Mg3Mn4O7 (space group Immm, orthorhombic) by r²SCAN+U => bulk modulus 161 GPa
TaNb2Mo2 (space group Cmcm) by r2SCAN meta-GGA => bulk modulus 217 GPa
Ba6Cu11F34 (space group P-1) by r2SCAN meta-GGA => bulk modulus 59 GPa
BaC2NiO6 (space group R-3, rhombohedral) by r²SCAN+U => bulk modulus 86 GPa
AuCl4Rb5 (space group I4/mmm, tetragonal) by r²SCAN+rVV10 => bulk modulus 17 GPa
CuPdY2 (space group P21/m, monoclinic) by r2SCAN meta-GGA => bulk modulus 80 GPa
AgBiZr6 (space group Fmmm, orthorhombic) by r2SCAN meta-GGA => bulk modulus 97 GPa
sulphotsumoite (Bi3STe2) by r²SCAN+rVV10 => bulk modulus 34 GPa
Al9Ca3Pd2 (space group Immm, orthorhombic) by r2SCAN meta-GGA => bulk modulus 73 GPa
AlCNZr3 (space group P-3m1, trigonal) by r2SCAN meta-GGA => bulk modulus 161 GPa
AsHNa2 (space group I4mm, tetragonal) by r2SCAN meta-GGA => bulk modulus 21 GPa
Co3Cs2S4 (space group Ibam, orthorhombic) by r2SCAN meta-GGA => bulk modulus 34 GPa